Simulation summary

At the LDA level, orthorhombic TiOHCl [Pmm2, orthorhombic] shows a net magnetization of 0.24 μ_B/atom.

According to PBE, monoclinic Mg₅ZnO₆ [C2/m, monoclinic] has a shortest O nearest-neighbour distance of 2.106 Å and a longest O bond length in the first coordination shell of 2.165 Å.

At the PBE level, orthorhombic ordered Mg₀.₅Zn₀.₅O [Cmmm, orthorhombic] (ε_biax = +1.6% in the (001) plane) shows a lattice parameter a of 7.994 Å, a b of 8.017 Å, a c-axis lattice parameter of 3.253 Å, a crystallographic density Dx of 3.877 g cm⁻³, a mean nearest-neighbour (NN) spacing of 1.977 Å and a shortest O nearest-neighbour distance of 1.965 Å.

At the PET-MAD-S 1.6 (machine-learned potential) level, monoclinic ordered Sn₀.₂₅Ge₀.₃₇₅Si₀.₃₇₅ [Cm, monoclinic] (+1% uniaxial deformation along [100], cell otherwise fixed) shows a total energy per atom referenced to zero strain of 0.924 meV per atom and a uniaxial normal stress (compression negative) of 1.212 GPa.